| compound | theory | remark | barrier to pass through the sheet from where it lands [eV] |
|---|---|---|---|
| lone niobium adatom on suspended monolayer 1H-MoTe2 with a molybdenum monovacancy | RPBE on r2SCAN+rVV10 geometries | not checked against measurements; a trap on the path costs more to leave; leaving the opening costs more | 0.43 |